Simulation summary

trigonal Ga₅AlAs₆ (gallium aluminum arsenide) (No. 156), substitutional indium impurity at the gallium site (site 2 of 5), 1/15 substitution
functional: AM05
remark: doubtful: it includes the strain energy of another functional's geometry
substitutional energy: 0.36 eV

rhombohedral cobalt metatitanate (No. 148), (0001) slab, film thickness 9.3 Å
functional: SevenNet-0 (machine-learned potential)
surface formation energy: 0.61 J/m²

MnCoNi (P3m1)
functional: MACE-MPA-0 (machine-learned potential)
atomic volume: 10.9 A^3/atom

orthorhombic Ti₂MoSi₆ (titanium molybdenum silicide) (No. 21), (001) slab, film thickness 19.6 Å
functional: MACE-MPA-0 (machine-learned potential)
surface formation energy: 1.71 J/m²

orthorhombic Ga₄N₃As (No. 25)
functional: DFT-PBE
near-Fermi-level density of states (DOS, window half-width ≈ 0.4 eV): 0.076 states/eV per atom

orthorhombic Hf₄ZrNbC₂N₄ (No. 38)
functional: PET-OMAD-S (machine-learned potential)
Voigt–Reuss–Hill shear modulus: 157.3 GPa
isotropic Young's modulus in the Voigt–Reuss–Hill (VRH) scheme: 390.9 GPa
Γ-point frequency of the computational cell's topmost phonon branch: 621.2 cm-1
Hf₂ZrCN₂–Hf₂NbCN₂ mixing energy (I4mm endmembers as reference): -1.075 meV atom⁻¹

VCrBr₆ (vanadium chromium bromide), atomically thin sheet
functional: WC
remark: doubtful: it includes the strain energy of another functional's geometry
heat of formation: -0.99 eV atom⁻¹

GeS (R3m), Sb substituting for Ge, 25% Sb
functional: PW91
calculated largest gap near EF: 0.387 eV
calculated E_gap (HOMO-LUMO): 0.000 eV
expt.: undoped GeS (phase not stated): band gap 1.65 eV (direct)